DFT results

crystal  symmetry  case  functional  density of states within about 0.2 eV of the Fermi energy [states/eV per atom]  DOS spin polarization near EF [%]  largest local spin magnetic moment μ_spin [μ_B]
Mo3FeN4  P2/m  +1.5% uniaxial strain along [010]  RPBE  0.593  -0.52  2.785